Computed values

Q: What does r²SCAN+rVV10 give for Ga2SiS5 (P-1)?
A: The total magnetic moment per atom is 0.0 μB per atom.

Task: estimate the DFT (r2SCAN) result for GaSrS3 (C2/c).
Answer: total magnetic moment per atom 0.0 μB per atom

Task: estimate the DFT (r2SCAN) result for Os2Si (Pbam).
Answer: total magnetic moment per atom 0.0 μB per atom

Measurements on AlMnFe2 (L21) find a saturation moment per atom of 0.395 μB (spontaneous magnetisation at 4.2 or 5 K).
Task: estimate the DFT (r2SCAN) result for AlMnFe2 (Amm2).
Answer: total magnetic moment per atom 2.0 μB per atom

Task: estimate the r²SCAN+rVV10 result for AuCoCuSe3 (Pca2_1) (remark: the magnetic order is undecided).
Answer: total magnetic moment per atom 0.1 μB per atom

Task: estimate the r²SCAN+rVV10 result for Sc2Sn2O5 (P4bm).
Answer: total magnetic moment per atom 0.0 μB per atom

Q: What does DFT (r2SCAN) give for Zr3As (I4/mmm)?
A: The total magnetic moment per atom is 0.2 μB per atom.

Task: estimate the DFT (r2SCAN) result for VBeCsS3 (C2/m) (remark: the magnetic order is undecided).
Answer: total magnetic moment per atom 0.3 μB per atom

Task: estimate the r²SCAN+rVV10 result for RhMnBiSe4 (P2/c).
Answer: total magnetic moment per atom 0.0 μB per atom

Task: estimate the DFT (r2SCAN) result for Sn4Al2Ru (I4/mmm).
Answer: total magnetic moment per atom 0.0 μB per atom

Q: What does DFT (r2SCAN) give for Sc2LaN3 (C2/m)?
A: The total magnetic moment per atom is 0.0 μB per atom.

Task: estimate the DFT (r2SCAN) result for VMg5O6 (P-3m1).
Answer: total magnetic moment per atom 0.0 μB per atom